First-principles data

Calculations on the gas-phase ion-pair dissociation e⁻ + IrF2Cl → IrF2⁺ + Cl⁻ + e⁻ with B2GP-PLYP-D3(BJ)//ωB97X-D3(BJ) (remark: not checked against measurements) yield a thermochemical threshold energy at 0 K of 9.56 eV.
Calculations on the gas-phase ion-pair formation e⁻ + CH2(SiMe3)2 → CH2SiMe3⁻ + SiMe3⁺ + e⁻ (parent molecule: bis(trimethylsilyl)methane) with CCSD(T)//ωB97X-D3(BJ) (remark: not checked against measurements) yield a thermochemical threshold energy at 0 K of 9.30 eV.
Calculations on the gas-phase ion-pair formation e⁻ + SiH2Et → SiH2⁻ + C2H5⁺ + e⁻ with B2GP-PLYP-D3(BJ)//ωB97X-D3(BJ) (remark: not checked against measurements) yield a thermochemical threshold energy at 0 K of 9.68 eV.
Calculations on the gas-phase dissociative ionization e⁻ + CuCl(CNMe) → CuCl⁺ + CNMe + 2 e⁻ (CNMe: methyl isocyanide) with ωB97M-V//ωB97X-D3(BJ) (remark: not checked against measurements; unsure, as CCSD(T) disagrees) yield a thermochemical threshold energy at 0 K of 12.17 eV.
Calculations on the gas-phase dissociative electron attachment e⁻ + TeO2Br2 → TeO2Br + Br⁻ with CCSD(T)//ωB97X-D3(BJ) (remark: not checked against measurements) yield a thermochemical threshold energy at 0 K of -1.49 eV.
Calculations on the WS⁻ + Cl dissociation channel of electron attachment to an isolated WSCl molecule with B2GP-PLYP-D3(BJ)//ωB97X-D3(BJ) (remark: not checked against measurements; includes a large, rough spin-orbit shift; a ground state's spin is unsure; spin-contaminated) yield a thermochemical threshold energy at 0 K of 3.29 eV.
Calculations on dissociative electron ionisation of an isolated CF3CHF molecule giving neutral CF3CH, F⁺ and 2 outgoing electrons (parent molecule: 1,2,2,2-tetrafluoroethyl radical) with CCSD(T)//ωB97X-D3(BJ) (remark: not checked against measurements) yield a thermochemical threshold energy at 0 K of 22.45 eV.
Calculations on the gas-phase ion-pair formation e⁻ + NbCl5(NH3) → NbCl4(NH3)⁺ + Cl⁻ + e⁻ with PBE0-D3(BJ)//ωB97X-D3(BJ) (remark: not checked against measurements) yield a thermochemical threshold energy at 0 K of 6.76 eV.
With CCSD(T)//ωB97X-D3(BJ), we obtain for the gas-phase EI fragmentation GaOF + e⁻ → [GaF]⁺ + O + 2e⁻ (remark: not checked against measurements) a thermochemical threshold energy at 0 K of 13.52 eV.
With CCSD(T)//ωB97X-D3(BJ), we obtain for the CF3CH2 + I⁻ channel of DEA to gaseous CF3CH2I (parent molecule: 1,1,1-trifluoro-2-iodoethane) (remark: not checked against measurements) a thermochemical threshold energy at 0 K of -0.65 eV.
With B2GP-PLYP-D3(BJ)//ωB97X-D3(BJ), we obtain for the CCl2 + Br⁻ channel of DEA to gaseous CCl2Br (remark: not checked against measurements) a thermochemical threshold energy at 0 K of -0.97 eV.
Calculations on the gas-phase dissociative ionization e⁻ + InMe(OiPr) → In(OiPr) + CH3⁺ + 2 e⁻ with ωB97M-V//ωB97X-D3(BJ) (remark: not checked against measurements) yield a thermochemical threshold energy at 0 K of 10.41 eV.
With CCSD(T)//ωB97X-D3(BJ), we obtain for the CS + S⁻ channel of DEA to gaseous CS2 (remark: not checked against measurements) a thermochemical threshold energy at 0 K of 2.42 eV.
Calculations on the gas-phase dissociative electron attachment e⁻ + SnHI → SnI⁻ + H with CCSD(T)//ωB97X-D3(BJ) (remark: not checked against measurements) yield a thermochemical threshold energy at 0 K of 0.94 eV.
With CCSD(T)//ωB97X-D3(BJ), we obtain for the gas-phase ion-pair formation e⁻ + GeMeF2 → GeMeF⁺ + F⁻ + e⁻ (remark: not checked against measurements) a thermochemical threshold energy at 0 K of 9.63 eV.
With PBE0-D3(BJ)//ωB97X-D3(BJ), we obtain for the gas-phase dissociative ionization e⁻ + InMeCl → InMe + Cl⁺ + 2 e⁻ (remark: not checked against measurements) a thermochemical threshold energy at 0 K of 15.81 eV.
With ωB97M-V//ωB97X-D3(BJ), we obtain for the gas-phase DEA pathway from W(OH)4 to the fragment anion OH⁻ and its neutral counterpart W(OH)3 (remark: not checked against measurements; a ground state's spin is unsure) a thermochemical threshold energy at 0 K of 2.74 eV.
With B2GP-PLYP-D3(BJ)//ωB97X-D3(BJ), we obtain for the gas-phase EI fragmentation RuCl2(NH2) + e⁻ → [RuCl(NH2)]⁺ + Cl + 2e⁻ (remark: not checked against measurements) a thermochemical threshold energy at 0 K of 11.72 eV.
Calculations on the gas-phase dissociative ionization e⁻ + SiMe2(vinyl) → SiMe2⁺ + C2H3 + 2 e⁻ with B2GP-PLYP-D3(BJ)//ωB97X-D3(BJ) (remark: not checked against measurements) yield a thermochemical threshold energy at 0 K of 10.80 eV.
With B2GP-PLYP-D3(BJ)//ωB97X-D3(BJ), we obtain for the gas-phase ion-pair formation e⁻ + ZrCl2(OMe) → ZrCl2⁻ + OCH3⁺ (rearranged) + e⁻ (remark: not checked against measurements) a thermochemical threshold energy at 0 K of 11.06 eV.
With CCSD(T)//ωB97X-D3(BJ), we obtain for the gas-phase dissociative electron attachment e⁻ + AlOI → AlO + I⁻ (remark: not checked against measurements) a thermochemical threshold energy at 0 K of 0.02 eV.
Calculations on the gas-phase EI fragmentation BHI + e⁻ → [BI]⁺ + H + 2e⁻ with PBE0-D3(BJ)//ωB97X-D3(BJ) (remark: not checked against measurements) yield a thermochemical threshold energy at 0 K of 12.12 eV.
Calculations on the gas-phase dissociative ionization e⁻ + iPr-fmd → CH3CHNCHNCH(CH3)2 + CH3⁺ + 2 e⁻ (parent molecule: the neutral radical of the N,N'-diisopropylformamidinato ligand) with PBE0-D3(BJ)//ωB97X-D3(BJ) (remark: not checked against measurements) yield a thermochemical threshold energy at 0 K of 11.22 eV.
Calculations on the AsCl + F⁻ channel of DEA to gaseous AsFCl with B2GP-PLYP-D3(BJ)//ωB97X-D3(BJ) (remark: not checked against measurements) yield a thermochemical threshold energy at 0 K of 0.97 eV.
With B2GP-PLYP-D3(BJ)//ωB97X-D3(BJ), we obtain for the gas-phase dissociative ionization e⁻ + BBrI → BI + Br⁺ + 2 e⁻ (remark: not checked against measurements) a thermochemical threshold energy at 0 K of 14.70 eV.
Calculations on the gas-phase dissociative ionization e⁻ + GaMe2(SiH3) → GaMe(SiH3) + CH3⁺ + 2 e⁻ with ωB97M-V//ωB97X-D3(BJ) (remark: not checked against measurements) yield a thermochemical threshold energy at 0 K of 12.87 eV.
Calculations on the gas-phase dissociative ionization e⁻ + Mg(NH2)(OiPr) → Mg(NH2) + OiPr⁺ (rearranged) + 2 e⁻ with CCSD(T)//ωB97X-D3(BJ) (remark: not checked against measurements) yield a thermochemical threshold energy at 0 K of 9.97 eV.
With PBE0-D3(BJ)//ωB97X-D3(BJ), we obtain for dissociative electron capture by Ag(PF3) to form Ag + PF3⁻ in the gas phase (remark: not checked against measurements) a thermochemical threshold energy at 0 K of 0.33 eV.
Calculations on the gas-phase ion-pair formation e⁻ + SiMe2(NHtBu) → SiMe(NHtBu)⁺ + CH3⁻ + e⁻ with B2GP-PLYP-D3(BJ)//ωB97X-D3(BJ) (remark: not checked against measurements) yield a thermochemical threshold energy at 0 K of 9.42 eV.
Calculations on the gas-phase dissociative ionization e⁻ + Ir(Me-amd)(C2H4) → Ir(C2H4)⁺ + Me-amd + 2 e⁻ (Me-amd: N,N'-dimethylacetamidinato) with r2SCAN-D4//ωB97X-D3(BJ) (remark: not checked against measurements) yield a thermochemical threshold energy at 0 K of 11.13 eV.
Calculations on the InBr + F⁻ channel of DEA to gaseous InFBr with r2SCAN-D4//ωB97X-D3(BJ) (remark: not checked against measurements) yield a thermochemical threshold energy at 0 K of -0.33 eV.
Calculations on the gas-phase DI process e⁻ + GaH(NH3) → 2e⁻ + GaH⁺ + NH3 with CCSD(T)//ωB97X-D3(BJ) (remark: not checked against measurements) yield a thermochemical threshold energy at 0 K of 8.85 eV.